First-principles data

Compound  Space group  System  Functional  Computed smallest direct gap [eV]
PbFCl-type BaFCl  -  -  HSEsol  6.668
NaAu3ZrTe4  P-42m  under biaxial strain of -3.6% in the (100) plane, other dimensions fixed  r2SCAN+SOC  1.069